formula, space group, theory, remark, excess enthalpy over a mechanical mixture of Fm-3m PbS and Fm-3m CdS [meV/atom]
CdPbS2, C2/m, DFT (r2SCAN), doubtful: the cell and its end members may not have kept one structure, 24.81